PBEsol+D3 run on trigonal ordered In0.5Ga0.5N in P3m1, point defect V_Ga (q = 0), supercell of 36 atoms (remark: doubtful: the moment doesn't fit the electron count, so bands are partly filled on this k-mesh) finished: calculated HOMO-LUMO energy gap ΔEHL = 0.000 eV
DFT (PBE) run on Li4BaP2 in I41/amd, neutral Li-on-P antisite, 28-atom cell finished: calculated HOMO-LUMO energy gap ΔEHL = 0.000 eV
hybrid DFT (HSE06) run on orthorhombic ordered In0.5Ga0.5P0.5Sb0.5 in Pmm2, -1.6% biaxial strain in the (001) plane, indexed on the ordered cell (remark: doubtful: the step to a band edge, which was taken from another method's bands, may not hold here) finished: calculated HOMO-LUMO energy gap ΔEHL = 0.000 eV
hybrid DFT (HSE06) run on trigonal Sn3S5Se in P3m1, point defect Bi_S (site 2 of 5), 1-in-20 replacement (remark: doubtful: the step to a band edge, which was taken from another method's bands, may not hold here) finished: calculated HOMO-LUMO energy gap ΔEHL = 0.000 eV